DFT results

With PBEsol ΔSCF on r2SCAN+rVV10 geometries, we obtain for a surface Mo atom (bonded to O and 10 Mo, and to O and C of the adsorbate; 1.1 Å below the adsorbate-free surface's top heavy atom) beside intact adsorbed W(CO)6 on (110) surface of molybdenum with a 2×1 superstructure of oxygen in threefold hollows at half-monolayer coverage (surface coverage 0.89 nm⁻²) (remark: its lab check passed, but had no case like this; at best metastable, as a reacted form is lower) a Mo 3d5/2 BE (vs. E_F, one-point calibration to experiment) of 228.23 eV and a Mo 3d5/2 BE shift from the substrate signal of 0.34 eV.